formula; symmetry; functional; long-wavelength refractive index; ε_∞; refractive index at a wavelength of 589 nm; photon energy at which the direct absorption coefficient reaches 1 μm⁻¹ [eV]; calculated energy difference ΔE (absorption onset minus band gap) [eV]; photon energy at which the direct absorption coefficient reaches 10 μm⁻¹ [eV]
HfRuZn4; F-43m; r²SCAN shifted to the HSE06 gap; 5.11; 26.1; 6.39; 0.65; 0.02; 1.19